GaAs (F4̄3m, No. 216), vacant As site at the perfect dislocation of pure screw character, Burgers vector 1/2⟨110⟩, line along ⟨110⟩, core structure: glide set, reconstructed with a double period, one defect per 16.0 Å of line by r2SCAN meta-GGA (remark: this method missed its lab check in Si) → segregation energy from the bulk (charge state +1) to the dislocation core (charge state -1), Fermi level at mid-gap, sign chosen so that positive means attraction 2.11 eV, defect–dislocation binding energy for q = +1, positive for attraction 1.72 eV, defect–dislocation binding energy for q = 0, positive for attraction 2.04 eV, defect–dislocation binding energy for q = -1, positive for attraction 2.30 eV, defect–dislocation binding energy for q = -3, positive for attraction 2.19 eV
bare (111)-oriented iridium surface, C atom (in C2CoNO3; bonded to O and Co) of reacted Co(CO)3(NO) (split into C2CoNO3 (on Ir) and CO (on Ir)), coverage 0.98 per nm² by RPBE ΔSCF on r2SCAN+rVV10 geometries (remark: not checked against measurements; other products may be lower) → C 1s BE shift (adsorbate-free surface WF added, ref. C bound to O and Co in Co(CO)₃(NO) gas) -2.77 eV
the gas-phase protolysis Mo((CH3)3CN)2(N(CH3)2)2 + CH3CH(CH3)OH → Mo(CH3CH(CH3)O)((CH3)3CN)2(N(CH3)2) + HN(CH3)2 by ωB97X-D3(BJ) → length of the new hydrogen–nitrogen bond in the second reaction product 1.01 Å, Mayer bond order of the new H-N bond in the second product 0.98
diamond cubic Si, complex of the vanadium interstitial and gold on a lattice site, charge +1, spin 1/2, about C2v symmetry, nucleus: Si with 3 Si at 2.35 to 2.39 Å, 1 V at 2.43 Å and 1 Au at 2.46 Å, 2.43 Å from the atom with the most spin, mean of 2 alike by DD-PBE0 on HSE06 geometries (remark: the ground state is unsure; may be spin-contaminated) → Voronoi atomic spin population ρ -0.084 electrons
monoclinic ZrO₂, complex of titanium incorporated on the zirconium sublattice and nitrogen incorporated on the oxygen sublattice, charge +2, spin 1/2, on the O site with 3 Zr at a mean 2.09 Å, about C1 symmetry, nucleus: Zr with 6 O at 2.05 to 2.27 Å and 1 N at 2.37 Å, 2.37 Å from the atom with the most spin by PBEsol on HSE06 geometries (remark: hardly checked against measurements for such a metal; the isotropic part is numerically unsure by about 3 MHz; the isotropic part lacks core polarization) → isotropic hyperfine parameter a for zirconium-91 5.37 MHz
polar orthorhombic (Pca21) ZrO2 with Y on 3.12% of the cation sites, Gd on 3.12% of the cation sites and compensating vacancies on 1.56% of the O sites, stress-free, one quasi-random Zr30YGdO63 cell, uniform polarization reversal through the tetragonal structure by HSE06 on r2SCAN+rVV10 geometries (remark: not checked against measurements) → polarization switching barrier 32.3 meV per formula unit
bare (111)-oriented platinum surface, surface Pt atom (bonded to 9 Pt, and to O of the adsorbate; 0.1 Å above the adsorbate-free surface's top heavy atom) beside intact adsorbed acetic acid, coverage 0.94 per nm² by PBEsol ΔSCF on r2SCAN+rVV10 geometries → Pt 4f7/2 core-level binding energy (CLBE, Fermi-level reference, aligned to one measured peak) 71.07 eV, XPS chemical shift of Pt 4f7/2 from the substrate component 0.01 eV
α-GaN, complex of the beryllium interstitial and scandium incorporated on the gallium sublattice, in its lowest form at each charge by DD-r2SCAN (remark: not checked against measurements) → minimum principal component of the elastic dipole tensor, charge state +2, Fermi level at the valence band maximum (positive for expansion) 13.0 eV, intermediate principal component of the defect elastic dipole in charge state +2, Fermi energy at the valence-band maximum, positive for a defect that expands the host 16.0 eV, highest principal component of the elastic dipole tensor, P_max (charge state +2, Fermi level at the valence band maximum, positive for expansion of the host) 19.3 eV
sinoite (Si₂N₂O), scandium incorporated on the silicon sublattice, in its lowest form at each charge by DD-r2SCAN (remark: not checked against measurements) → charge-state +1 relaxation volume, Fermi level pinned to the valence band edge 9.4 Å^3, V_rel (q = +1, E_F = CBM) 19.5 Å^3
self-supported h-BN sheet one atomic layer thick, one impact of a neutral 35 eV Ar atom, incident along the normal, on a line that passes 0.71 Å from B at the top and 0.73 Å from N at the top, slab at 0 K, at the moment of the greatest force on the projectile by PBEsol on r2SCAN geometries (remark: not checked against measurements; one trajectory, not a mean) → potential energy relative to the slab at rest and the projectile at infinity 15.11 eV
pristine (110) surface of rutile TiO₂, ordered monolayer of the alcohol C8H18O (R-OH → RO* + H*, R = octyl, H* on a surface anion), 5.23 molecules per nm², 2 per cell by rev-vdW-DF2 (remark: this kind of calculation missed its lab check; sensitive to the slab's thickness; protons moved, so the layer isn't quite the equation's product) → ML thickness (top atom of uncoated substrate to top atom of film, leaving out H) 10.6 Å
post-reactive complex for RhCl₃ + Si₂Cl₆ → Rh(SiCl₃)Cl₂ + SiCl₄ (silylation, gas phase), singlet by ωB97X-D3(BJ) → rhodium–chlorine interatomic distance for the additional bond joining the reactants 2.49 Å, Mayer bond index of the additional Rh–Cl bond joining the two reactants 0.39, q_Hirshfeld (first reactant fragment) -0.23 e